Computed values

K4Ac3CdO8 (space group C2/m) by HSE06 → calculated band-gap energy 0.11 eV
GaGeSb (space group No. 164) by HSE06 → calculated band-gap energy 0.00 eV
Sr4Zr4O11 (space group Pm) by HSE06 → calculated band-gap energy 0.74 eV
InRb₂CsP₂ (space group No. 72) by HSE06 → calculated band-gap energy 1.30 eV
AgAlSe₂O₈ (space group No. 147) by HSE06 → calculated band-gap energy 4.48 eV
ReAg₃Cl₂F₆ (space group No. 12) by HSE06 → calculated band-gap energy 1.41 eV
Mo₂YRbO₈ (space group No. 164) by HSE06 → calculated band-gap energy 5.55 eV
SnSr₄O₆ (space group No. 167) by GW (G0W0@r2SCAN) → calculated band-gap energy 5.31 eV
SnBaBr₆ (space group No. 12) by HSE06 → calculated band-gap energy 1.80 eV
UAg₂Tl₂Se₄ (space group No. 12) by HSE06 → calculated band-gap energy 1.77 eV
SnCs₂IBr₃ (space group No. 107) by HSE06 → calculated band-gap energy 1.53 eV
Pb2CoWO6 (space group C2/m) by HSE06 → calculated band-gap energy 2.94 eV